- Mg<sub>3</sub>SnTe<sub>4</sub> (P-3m1): r2SCAN meta-GGA net magnetic moment 0.00 μB per atom
- RbFe<sub>2</sub>Te<sub>3</sub> (Cmcm): r2SCAN+rVV10 net magnetic moment 0.00 μB per atom
- LiBF<sub>4</sub> (Cc): r2SCAN meta-GGA net magnetic moment 0.00 μB per atom
- Cs<sub>3</sub>K<sub>3</sub>Gd<sub>2</sub>Cl<sub>12</sub> (P1): r2SCAN+rVV10 (remark: the magnetic order is undecided) net magnetic moment 0.70 μB per atom
- K2MgS2 (Ibam): r2SCAN meta-GGA net magnetic moment 0.00 μB per atom
- Cu<sub>2</sub>OsBr<sub>6</sub> (R-3): r2SCAN+rVV10 net magnetic moment 0.00 μB per atom
- LaGdO3 (R3c): r2SCAN meta-GGA net magnetic moment 0.00 μB per atom
- K<sub>2</sub>CuCoF<sub>6</sub> (P4<sub>2</sub>/mcm): r2SCAN+U net magnetic moment 0.20 μB per atom
- LaFe<sub>4</sub>Al<sub>3</sub>O<sub>12</sub> (P1): r2SCAN+U net magnetic moment 0.50 μB per atom
- Tl4HgTe3 (Iba2): r2SCAN+rVV10 net magnetic moment 0.00 μB per atom
- CaCuSb (P6<sub>3</sub>/mmc): HSE06 hybrid DFT net magnetic moment 0.00 μB per atom
- PbTiO<sub>3</sub> (P4<sub>1</sub>22): DFT (PBE) net magnetic moment 0.00 μB per atom
- ThHfN<sub>2</sub> (Pnma): r2SCAN meta-GGA net magnetic moment 0.00 μB per atom
- MgMn<sub>2</sub>P<sub>2</sub> (I4/mmm): r2SCAN meta-GGA net magnetic moment 0.76 μB per atom
- Bi<sub>2</sub>SnS<sub>5</sub> (Pbam): r2SCAN meta-GGA net magnetic moment 0.00 μB per atom
- Cr<sub>2</sub>O<sub>5</sub>·H<sub>2</sub>O (P1): r2SCAN meta-GGA net magnetic moment 0.00 μB per atom
- FeAs<sub>4</sub> (C2/m): r2SCAN meta-GGA net magnetic moment 0.00 μB per atom
- AgCuS (Cmcm): r2SCAN meta-GGA net magnetic moment 0.00 μB per atom
- Rh<sub>2</sub>MoO<sub>6</sub> (P4<sub>2</sub>/mnm): DFT (PBE) net magnetic moment 0.02 μB per atom
- WTeO<sub>6</sub> (R-3): r2SCAN+D4 net magnetic moment 0.00 μB per atom
- LiYF<sub>4</sub> (P3): r2SCAN0 net magnetic moment 0.00 μB per atom
- NdTeBr (P4/nmm): DFT (PBE) (remark: 4f moments left out) net magnetic moment 0.00 μB per atom
- NiMnO<sub>2</sub>(OH)<sub>2</sub> (Pm): r2SCAN+U+rVV10 net magnetic moment 0.00 μB per atom
- KMg<sub>4</sub>Sb<sub>3</sub> (P4/mmm): DFT (PBE) net magnetic moment 0.00 μB per atom
- Co2SeS3 (P21): r2SCAN meta-GGA net magnetic moment 0.33 μB per atom
- NiB<sub>2</sub>O<sub>4</sub> (C2/c): DFT (PBE) net magnetic moment 0.00 μB per atom
- La<sub>2</sub>IrSi (Amm2): r2SCAN meta-GGA net magnetic moment 0.00 μB per atom
- Tl3SeF (R-3): vdW-DF-cx net magnetic moment 0.00 μB per atom
- Cr<sub>2</sub>CCl<sub>2</sub> (P-3m1): r2SCAN+U net magnetic moment 0.00 μB per atom
- ScFe<sub>3</sub>C<sub>2</sub> (P6/mmm): r2SCAN meta-GGA (remark: the magnetic order is undecided) net magnetic moment 0.43 μB per atom
- BeB<sub>2</sub>O<sub>4</sub> (Pna2<sub>1</sub>): r2SCAN meta-GGA net magnetic moment 0.00 μB per atom
- Li<sub>3</sub>Ni<sub>4</sub>PtGa<sub>2</sub> (R-3m): r2SCAN meta-GGA net magnetic moment 0.00 μB per atom